| Compound | Symmetry | Functional | Remark | Energy of formation [eV per atom] | experiment |
|---|---|---|---|---|---|
| Bi2Sb2SeTe5 | Cm | DFT-PBEsol | - | -0.2 | - |
| α-cesium perrhenate | I4₁/amd | r2SCAN+rVV10 | - | -2.0 | CsReO4 (Pnma): formation enthalpy = -1076 kJ/mol (298 K) |
| orthorhombic NbIr₂RuO₈ | Cmmm | DFT-r2SCAN | doubtful: it includes the strain energy of another functional's geometry | -1.5 | - |
| trigonal SnTiS₃Se | P3m1 | DFT-PBEsol | doubtful: it includes the strain energy of another functional's geometry | -0.8 | - |
| orthorhombic CoRh | Imma | RPBE | doubtful: it includes the strain energy of another functional's geometry | 0.1 | - |
| CuCo2O4 | Fd-3m | DFT-PBE | - | -1.0 | - |
| tetragonal AgNiV₂Sc₂ | P4/mmm | DFT-PBE | doubtful: it includes the strain energy of another functional's geometry | 0.0 | - |
| hexagonal indium monoselenide | P6₃/mmc | DFT-r2SCAN | doubtful: it includes the strain energy of another functional's geometry | -0.5 | InSe (phase not stated): formation enthalpy = -118 kJ/mol (298.15 K) |